Computed values

largely disordered Sc3Cd on top of a-ZrO2, with 2 O/nm² at the interface by r²SCAN with HSE06 band edges (remark: a learned potential made the glass; doubtful) -> hole barrier 4.369 eV
amorphous Er0.6Nb0.4O1.9 on GaN by r²SCAN with hybrid band edges (remark: a learned potential made the glass; 4f levels left out) -> hole barrier 1.068 eV
crystalline Mo3NbN4 on top of a-Al2O3, with 2 O/nm² at the interface by r²SCAN with HSE06 band edges (remark: a learned potential made the glass; doubtful) -> hole barrier 4.015 eV
crystalline Ti3Au on top of a-HfO2, with 4.5 O/nm² at the interface by r²SCAN with HSE06 band edges (remark: a learned potential made the glass; doubtful) -> hole barrier 4.286 eV
crystalline Ni3Al on amorphous ZrO2 by r²SCAN with HSE06 band edges (remark: a learned potential made the glass; doubtful) -> hole barrier 3.584 eV
largely disordered BaNi on top of a-HfSiO4, with 4.5 O/nm² at the interface by r²SCAN with HSE06 band edges (remark: a learned potential made the glass; doubtful) -> hole barrier 5.177 eV
Pd3Cu on top of a-ZrO2 by r²SCAN with HSE06 band edges (remark: a learned potential made the glass; doubtful) -> hole barrier 3.098 eV
a-Be0.8Al0.2O1.1/gallium nitride by r²SCAN with hybrid band edges (remark: a learned potential made the glass) -> hole barrier 1.823 eV
a-Si0.9Nd0.1O1.95/gallium nitride by r²SCAN with hybrid band edges (remark: a learned potential made the glass; 4f levels left out) -> hole barrier 1.979 eV
BaNi on top of a-Al2O3 by r²SCAN with HSE06 band edges (remark: a learned potential made the glass; doubtful) -> hole barrier 5.053 eV
amorphous Si0.6Nb0.4O1.6N0.4 on GaN by r²SCAN with hybrid band edges (remark: a learned potential made the glass) -> hole barrier 0.53 eV
crystalline Ta3Pb on top of a-Al2O3, with 7 O/nm² at the interface by r²SCAN with HSE06 band edges (remark: a learned potential made the glass; doubtful) -> hole barrier 4.046 eV
crystalline NbWC2 on amorphous ZrO2 with 7 O/nm² between them by r²SCAN with HSE06 band edges (remark: a learned potential made the glass; doubtful) -> hole barrier 3.693 eV
NbTi on top of a-ZrO2 by r²SCAN with HSE06 band edges (remark: a learned potential made the glass; doubtful) -> hole barrier 4.032 eV
crystalline Ti3HfN4 on top of a-HfO2, with 7 O/nm² at the interface by r²SCAN with HSE06 band edges (remark: a learned potential made the glass; doubtful) -> hole barrier 2.938 eV
largely disordered Ni3Zr on top of a-HfO2, with 7 O/nm² at the interface by r²SCAN with HSE06 band edges (remark: a learned potential made the glass; doubtful) -> hole barrier 3.935 eV
crystalline V3YN4 on top of a-ZrO2 by r²SCAN with HSE06 band edges (remark: a learned potential made the glass; doubtful) -> hole barrier 4.203 eV
Ru3Cu on amorphous Al2O3 by r²SCAN with HSE06 band edges (remark: a learned potential made the glass; doubtful) -> hole barrier 3.937 eV
crystalline VW on top of a-HfO2, with 2 O/nm² at the interface by r²SCAN with HSE06 band edges (remark: a learned potential made the glass; doubtful) -> hole barrier 4.024 eV
Tc3La on top of a-ZrO2 by r²SCAN with HSE06 band edges (remark: a learned potential made the glass; doubtful) -> hole barrier 4.33 eV
crystalline Mo3Os on amorphous HfO2 with 4.5 O/nm² between them by r²SCAN with HSE06 band edges (remark: a learned potential made the glass; doubtful) -> hole barrier 3.452 eV
crystalline tantalum nitride on top of a-Al2O3, with 4.5 O/nm² at the interface by r²SCAN with HSE06 band edges (remark: a learned potential made the glass; doubtful) -> hole barrier 2.826 eV
Hf3Ag on top of a-Al2O3 by r²SCAN with HSE06 band edges (remark: a learned potential made the glass; doubtful) -> hole barrier 4.722 eV
amorphous Ca0.6Er0.4O1.03N0.11 on 4H-SiC by r²SCAN with hybrid band edges (remark: a learned potential made the glass; 4f levels left out) -> hole barrier 1.16 eV